First-principles data

Within PBE, BiBa2SbO6 [Fm-3m, no. 225] ([111] axis strained by +2%, remaining dimensions unchanged) (remark: doubtful) is found to have an electron band mass of 0.29 m₀.
In the lab, unstrained MnTe (NiAs type, P63/mmc) shows a smallest direct gap of 1.3 eV (approximate). MnTe [P63/mmc] (+1.5% shear strain between [0001] and [1-100]) was studied in rSCAN (remark: doubtful: the gap is so narrow that the bands may be crossed or inverted), where its calculated minimum direct band gap equals 0.752 eV.